Calculated properties

Formula  System  Theory  Remark  Result
amorphous InGaZnO4 (cooled at 270 K/ps)  O atom (bonded to 1 In and 3 Zn; 3.93 Å from the defect) at an O vacancy (charge 0; the missing O was bonded to 2 In, 1 Ga and 1 Zn; nearest metals Zn at 1.8 Å, In at 1.9 Å, In at 2.7 Å, Ga at 3.3 Å and Ga at 3.5 Å)  HSE06 on r²SCAN geometries  such values missed their lab check; a learned potential made the glass; includes a lasting rearrangement of the glass  C_Q(¹⁷O) -2.63 MHz
amorphous In-Ga-Zn oxide (In:Ga:Zn = 2:1:2)  O atom (bonded to 3 In and 1 Zn; 3.02 Å from the defect) at an O vacancy (charge 0; the missing O was bonded to 1 In and 2 Ga; nearest metals Ga at 1.2 Å, In at 1.9 Å, Ga at 2.1 Å, Ga at 3.3 Å and Zn at 3.4 Å)  HSE06 on r²SCAN geometries  such values missed their lab check; a learned potential made the glass; it may ionize in a larger cell  C_Q(¹⁷O) 1.84 MHz
a-InGaZnO (In:Ga:Zn = 4:1:1)  O atom (bonded to 3 In and 1 Zn at 1.97 to 2.33 Å), defect-free, melt-quenched sample 1  r²SCAN with semicore states  such values missed their lab check; a learned potential made the glass  C_Q(¹⁷O) -3.41 MHz
amorphous In2O3  O atom (bonded to 3 In; 3.75 Å from the defect) at interstitial H (charge +1; as a hydroxyl; nearest metals In at 2.9 Å, In at 2.9 Å, In at 2.9 Å, In at 3.1 Å and In at 3.1 Å)  r2SCAN  such values missed their lab check; a learned potential made the glass  C_Q(¹⁷O) 5.94 MHz; η (EFG) 0.26